Computed values

At the HSE level, a tungsten–vacancy defect pair (W_In–V_Ga) in indium gallium zinc oxide (InGaZnO4) (P2/m) (no cation disorder, lowest-energy defect geometry at each charge) (remark: the supercell may bias an open shell's anisotropy; not checked against measurements) shows an ε(+2/+1) − E_VBM at ΔV/V = -1.5% (hydrostatic) of 0.654 eV, an ε(+2/+1) − E_VBM at +2% biaxial (001) strain of 0.543 eV, a Fermi level above EV at which the stable charge state changes between +2 and +1, at -1% strain under uniaxial stress along [100] of 0.714 eV and a Fermi level above EV at which the stable charge state changes between +2 and +1, at +1% strain under uniaxial stress along [100] of 0.674 eV.
At the HSE level, cobalt at an interstitial site (Co_i) in diamond cubic elemental silicon (Fd-3m) (global-minimum configuration found for each charge state) (remark: the spin is unsure; a charge isn't stable at this strain) shows an ε(+1/0) − E_VBM at ΔV/V = -1.5% (hydrostatic) of 1.115 eV, an ε(+1/0) − E_VBM at -2% biaxial (001) strain of 1.023 eV, an ε(+1/0) − E_VBM at +2% biaxial (001) strain of 0.908 eV, a Fermi level above EV at which the stable charge state changes between +1 and 0, at -1% strain under uniaxial stress along [110] of 1.033 eV and a Fermi level above EV at which the stable charge state changes between +1 and 0, at +1% strain under uniaxial stress along [110] of 1.058 eV.
According to HSE, a germanium–vacancy defect pair (Ge_Al–V_Al) in wurtzite aluminium nitride (global-minimum configuration found for each charge state) (remark: not checked against measurements) has an ε(0/-1) − E_VBM at ΔV/V = -1.5% (hydrostatic) of 1.993 eV, an ε(0/-1) − E_VBM at ΔV/V = +1.5% (hydrostatic) of 1.989 eV, an ε(0/-1) − E_VBM at -2% biaxial (001) strain of 2.283 eV, an ε(0/-1) − E_VBM at +2% biaxial (001) strain of 1.703 eV, a (0/-1) charge transition level above the VBM at -1% strain under uniaxial stress along [100], most favorable defect orientation of 2.066 eV and a (0/-1) charge transition level above the VBM at +1% strain under uniaxial stress along [100], most favorable defect orientation of 1.955 eV.
According to HSE, C on O's site next to Ti on Hf's site in HfO2 (Pca21) (in its lowest form at each charge) (remark: the pair may not be bound; the supercell may bias an open shell's anisotropy; its two charges lie on unlike sites or axes; not checked against measurements) has an ε(-2/-3) − E_VBM at ΔV/V = -1.5% (hydrostatic) of 5.099 eV, an ε(-2/-3) − E_VBM at ΔV/V = +1.5% (hydrostatic) of 4.831 eV, an ε(-2/-3) − E_VBM at -2% biaxial (001) strain of 5.206 eV, an ε(-2/-3) − E_VBM at +2% biaxial (001) strain of 4.761 eV, a Fermi level above EV at which the stable charge state changes between -2 and -3, at -1% strain under uniaxial stress along [100] of 4.974 eV and a Fermi level above EV at which the stable charge state changes between -2 and -3, at +1% strain under uniaxial stress along [100] of 4.945 eV.
At the HSE level, a vacancy of N in beta-Si3N4 (P63/m) (in its lowest form at each charge) (remark: the supercell may bias an open shell's anisotropy; not checked against measurements) shows an ε(+1/0) − E_VBM at ΔV/V = -1.5% (hydrostatic) of 2.864 eV, an ε(+1/0) − E_VBM at ΔV/V = +1.5% (hydrostatic) of 2.835 eV, an ε(+1/0) − E_VBM at +2% biaxial (001) strain of 2.791 eV and a (+1/0) charge transition level above the VBM at -1% strain under uniaxial stress along [100], most favorable defect orientation of 2.752 eV.
At the HSE level, Au on Si's site in 4H-SiC (P63mc) (in its lowest form at each charge) (remark: not checked against measurements) shows an ε(0/-1) − E_VBM at ΔV/V = -1.5% (hydrostatic) of 1.553 eV, an ε(0/-1) − E_VBM at ΔV/V = +1.5% (hydrostatic) of 1.530 eV, an ε(0/-1) − E_VBM at -2% biaxial (001) strain of 1.331 eV, an ε(0/-1) − E_VBM at +2% biaxial (001) strain of 1.555 eV, a (0/-1) charge transition level above the VBM at -1% strain under uniaxial stress along [100], most favorable defect orientation of 1.449 eV and a (0/-1) charge transition level above the VBM at +1% strain under uniaxial stress along [100], most favorable defect orientation of 1.527 eV.
At the HSE level, a nitrogen–nitrogen defect pair (N_O–N_O) in α-aluminum(III) oxide (global-minimum configuration found for each charge state) (remark: the supercell may bias an open shell's anisotropy; not checked against measurements) shows an ε(+1/0) − E_VBM at ΔV/V = -1.5% (hydrostatic) of 2.298 eV, an ε(+1/0) − E_VBM at ΔV/V = +1.5% (hydrostatic) of 2.380 eV, an ε(+1/0) − E_VBM at -2% biaxial (001) strain of 2.307 eV, an ε(+1/0) − E_VBM at +2% biaxial (001) strain of 2.208 eV, a (+1/0) charge transition level above the VBM at -1% strain under uniaxial stress along [100], most favorable defect orientation of 2.314 eV and a (+1/0) charge transition level above the VBM at +1% strain under uniaxial stress along [100], most favorable defect orientation of 2.302 eV.
At the HSE level, osmium substituting for gallium (Os_Ga) in beta-gallium sesquioxide (global-minimum configuration found for each charge state) (remark: the supercell may bias an open shell's anisotropy; not checked against measurements) shows an ε(+1/0) − E_VBM at ΔV/V = -1.5% (hydrostatic) of 3.408 eV, an ε(+1/0) − E_VBM at ΔV/V = +1.5% (hydrostatic) of 3.373 eV, an ε(+1/0) − E_VBM at -2% biaxial (001) strain of 3.437 eV, an ε(+1/0) − E_VBM at +2% biaxial (001) strain of 3.242 eV, a Fermi level above EV at which the stable charge state changes between +1 and 0, at -1% strain under uniaxial stress along [100] of 3.407 eV and a Fermi level above EV at which the stable charge state changes between +1 and 0, at +1% strain under uniaxial stress along [100] of 3.372 eV.
According to HSE, a nitrogen–hydrogen defect pair (N_O–H_i) in periclase (magnesium monoxide) (global-minimum configuration found for each charge state) (remark: the pair may not be bound; not checked against measurements) has an ε(0/-2) − E_VBM at ΔV/V = -1.5% (hydrostatic) of 6.375 eV, an ε(0/-2) − E_VBM at ΔV/V = +1.5% (hydrostatic) of 6.183 eV, a thermodynamic transition level 0/-2 above the valence band edge for -2% biaxial strain on (001), in the most stable defect orientation of 6.350 eV, a thermodynamic transition level 0/-2 above the valence band edge for +2% biaxial strain on (001), in the most stable defect orientation of 6.023 eV, a (0/-2) charge transition level above the VBM at -1% strain under uniaxial stress along [110], most favorable defect orientation of 6.289 eV and a (0/-2) charge transition level above the VBM at +1% strain under uniaxial stress along [110], most favorable defect orientation of 6.189 eV.
According to HSE, an aluminum–oxygen defect pair (Al_C–O_C) in carbon (C) (Fd-3m) (global-minimum configuration found for each charge state) has an ε(0/-1) − E_VBM at ΔV/V = -1.5% (hydrostatic) of 2.946 eV, an ε(0/-1) − E_VBM at ΔV/V = +1.5% (hydrostatic) of 2.976 eV, a thermodynamic transition level 0/-1 above the valence band edge for -2% biaxial strain on (001), in the most stable defect orientation of 2.485 eV, a thermodynamic transition level 0/-1 above the valence band edge for +2% biaxial strain on (001), in the most stable defect orientation of 2.610 eV, a (0/-1) charge transition level above the VBM at -1% strain under uniaxial stress along [110], most favorable defect orientation of 2.772 eV and a (0/-1) charge transition level above the VBM at +1% strain under uniaxial stress along [110], most favorable defect orientation of 2.861 eV.